DFT results

formula	symmetry	theory	result
YPt5Ge2	Immm	r²SCAN	mean Bader basin volume (Y) 15.2 Å³; mean Bader basin volume (Pt) 19.4 Å³; mean Bader basin volume (Ge) 12.8 Å³
Ti<sub>2</sub>VCo	Fm-3m	r²SCAN	mean Bader basin volume (Ti) 11.2 Å³; mean Bader basin volume (V) 15.4 Å³; mean Bader basin volume (Co) 19.6 Å³
LiLa<sub>2</sub>AgO<sub>2</sub>S<sub>2</sub>	P-4m2	r²SCAN	mean Bader basin volume (Li) 3.5 Å³; mean Bader basin volume (Ag) 21.0 Å³; mean Bader basin volume (La) 19.6 Å³; mean Bader basin volume (O) 13.1 Å³; mean Bader basin volume (S) 28.1 Å³
Nb<sub>3</sub>SiB	Cmcm	r²SCAN	mean Bader basin volume (Nb) 14.6 Å³; mean Bader basin volume (Si) 18.6 Å³; mean Bader basin volume (B) 12.0 Å³